First-principles data

At the DFT (LDA) level, Y substituting for Sb in rhombohedral Sb (R-3m) (1.85% Y) shows a DOS within ~0.4 eV of EF of 0.240 states/eV per atom.